Simulation summary

crystal	symmetry	case	theory	remark	result
SrMn2P2	P-3m1	-	rev-vdW-DF2	-	density of states within about 0.2 eV of the Fermi level 0.705 states/eV per atom; spin polarisation near the Fermi level 13.50 %; largest spin moment on one atom 1.772 μB
MnP-type PtGe	-	(001) plane strained biaxially by +2.25%, remaining dimensions unchanged	LDA	-	density of states within about 0.2 eV of the Fermi level 0.259 states/eV per atom; energy relative to the unstrained cell 18.05 meV/atom; mean in-plane stress, positive in tension 7.858 GPa
NbTa$_{5}$Sb$_{2}$	P-4m2, no. 115	(001) plane strained biaxially by +2%, remaining dimensions unchanged	r2SCAN	-	density of states within about 0.2 eV of the Fermi level 0.366 states/eV per atom; energy relative to the unstrained cell 20.90 meV/atom; mean in-plane stress, positive in tension 8.761 GPa
Sn$_{2}$MnSr	I4/mmm, no. 139	-	PBE	not the ground state	density of states within about 0.2 eV of the Fermi level 0.824 states/eV per atom; spin polarisation near the Fermi level -16.06 %; largest spin moment on one atom 3.452 μB
Fe$_{2}$LiNaP$_{2}$	P4mm, no. 99	-	PBEsol	-	density of states within about 0.2 eV of the Fermi level 0.442 states/eV per atom
ThC	Fm-3m, no. 225	fixed ThN cell	rVV10	-	density of states within about 0.2 eV of the Fermi level 0.576 states/eV per atom; mean Fermi velocity 5.065 10⁵ m/s; shear modulus (Hill average) 81.04 GPa; Young's modulus (Hill average) 211.4 GPa; elastic constant C11 304.4 GPa; elastic constant C12 117.8 GPa
NbS$_{2}$	-	atomically thin sheet	PBE	-	density of states within about 0.2 eV of the Fermi level 0.888 states/eV per atom
WReS3Se	P3m1	-	PBE+D3(BJ)	-	density of states within about 0.2 eV of the Fermi level 0.462 states/eV per atom; spin polarisation near the Fermi level 18.93 %; largest spin moment on one atom 0.473 μB